When an H atom (neighbours Ga at 1.59 Å (which has 3 O); nearest O at 2.75 and 2.82 Å) at an O vacancy holding two H (charge +2; as one H on metal and a hydroxyl; the missing O was bonded to 1 Ga and 3 Zn; nearest metals Ga at 1.7 Å, Zn at 2.1 Å, Zn at 2.2 Å, Zn at 2.7 Å and Ga at 3.0 Å) in amorphous mixed oxide of indium, gallium and zinc in the atomic proportions 1:3:2 is calculated with DFT (r2SCAN) (remark: such values missed their lab check, which had only other elements; a learned potential made the glass; includes a lasting rearrangement of the glass), the electric quadrupole coupling constant C_Q of the ²H nucleus is 0.067 MHz and the η (EFG) is 0.09.
When one CO2 molecule in amorphous Si<sub>28</sub>B<sub>24</sub>N<sub>54</sub>C<sub>8</sub>H<sub>10</sub> cell representing SiBCN with 8 at.% H (at one cell's lowest site, centred 2.78 Å from the nearest atom of the undisturbed glass, closest contact O to H 2.21 Å) is calculated with rev-vdW-DF2 on r²SCAN+rVV10 geometries (remark: not checked against measurements; the glass is a bond-switching model; for the intact gas, which may also react with the glass), the incorporation energy relative to the isolated gas species (negative if bound) is -0.49 eV.
When gaseous SeH (name: selenium monohydride) is calculated with CCSD(T)//ωB97X-D3(BJ), the adiabatic electron affinity (EA_a) is 2.13 eV.
When (Be, Ta) co-doped TiO<sub>2</sub> in the α-PbO<sub>2</sub> structure (1 Be and 2 Ta on Ti sites per 16 f.u.) (lowest arrangement found, stress-free) is calculated with r²SCAN+rVV10 (remark: this method missed its lab check; the rutile cell is partly reconstructed; the rutile cell can't hold a distortion that may lower it; the α-PbO2-type cell is partly reconstructed; these methods wrongly put other TiO2 phases below rutile; the α-PbO2-type cell's phonons weren't tested), the ΔE<sub>tot</sub> w.r.t. the rutile-type phase is -9.7 meV per formula unit.
When a Si atom (bonded to 4 O, and to 2 O of the surface) of intact adsorbed Si(OEt)4 on hydroxylated monoclinic HfO2(-111), with 2.3 terminal OH and 2.3 bridging OH per nm² (coverage 0.76 per nm²) is calculated with HSE06 ΔSCF on r²SCAN+rVV10 geometries (remark: not checked against measurements), the core-level Si 2p3/2 binding-energy shift (relative to Si bonded to 4 O in gaseous Si(OEt)4) is -0.07 eV.
We ran LAK on r²SCAN geometries on InAs (F-43m) with Be on 3.12% of the In sites (5.6×10²⁰ cm⁻³) (periodic array of neutral dopants, at the undoped r2SCAN+rVV10 lattice, no spin-orbit coupling) (remark: not checked against measurements) and found that its VBM shift upon doping, with host-core alignment is 0.038 eV, its unfolded weight at the valence band edge E<sub>v</sub> is 98 %, its Be contribution to the valence band maximum is 0.3 %, its CBM energy of the doped crystal relative to the pristine CBM, after alignment at the host cores is 0.054 eV, its spectral weight P<sub>Km</sub>(k) of the conduction band edge state is 100 % and its Be character of the CBM is 1.1 %.
We ran HSE06 on r²SCAN+rVV10 geometries on an isolated TiO<sub>2</sub>(112) slab of 6 cation layers cleaved from bulk anatase (I41/amd) (with 3 HF taken up on each face per 29 Å² cell) (remark: not checked against measurements; some molecules are loosely bound and turn easily; sensitive to the arrangement of H; the k-mesh can miss a band edge) and found that its E<sub>vac</sub> − E<sub>VBM</sub> averaged over both surfaces is 8.99 eV, its electron affinity averaged over both surfaces is 5.03 eV and its theoretical energy gap (counting any surface states) is 3.96 eV.
When the reaction [C5H7O2]* + RuCpEt(CO)2 → [C5H7O2]Ru(C5H5)Et(CO)* + CO (RuCpEt(CO)2 = dicarbonyl(cyclopentadienyl)(ethyl)ruthenium) at a full inhibitor layer of acetylacetone (enol) (bound by Hacac + NH2* → C5H7O2* + NH3; 3.4 per nm²), less one molecule per cell, on amorphous Si<sub>3</sub>N<sub>4</sub> surface with 4.3 NH<sub>2</sub> nm⁻² and 4.3 NH nm⁻² (1.16 nm² cell) is calculated with rev-vdW-DF2//r²SCAN+rVV10 (remark: not checked against measurements; its edge-sharing tetrahedra may be unusually reactive; one patch of a glass that a learned potential made; the slab has a lower form), the reaction energy with the products still adsorbed, referenced to the separated reactants is 0.96 eV.